First-principles data

Formula	Space group	Functional	Remark	Result
orthorhombic Mg3HgO4	Pmm2	DFT (r2SCAN)	doubtful: the gap is so narrow that the bands may be crossed or inverted	computed direct band gap 1.493 eV
Cu2AuIn	P4/mmm	r²SCAN+SOC	-	computed bandgap 0.0 eV
TaNi5	P-62m	OFR2	-	atomic volume 11 A^3/atom
TiCu2	P6/mmm	hybrid DFT (HSE06)	-	density of states within about 0.2 eV of the Fermi energy 0.444 states/eV per atom; average v_F 6.360 10⁵ m/s
orthorhombic CuInAl2Ga2O8	Imm2	DFT (r2SCAN)	doubtful: the gap is so narrow that the bands may be inverted	m_h* (harmonic average over directions) 4.429 m₀
Cd2ZnS2Te	P3m1	DFT (PBEsol)	-	shear modulus (VRH average) 17.79 GPa; VRH Young's modulus 48.12 GPa; C11 77.95 GPa; C12 39.24 GPa; C13 38.91 GPa; C33 100.5 GPa
tetragonal Ti2NbAl5	I4/mmm	DFT (PBEsol)	without LO-TO splitting	highest-frequency Γ mode without LO–TO splitting 340 cm-1
Al3N2Sb	P3m1	SevenNet-l3i5 (machine-learned potential)	doubtful: it relaxed to a cell whose proportions differ from the given one's by over 8%; without LO-TO splitting	highest-frequency Γ mode without LO–TO splitting 782 cm-1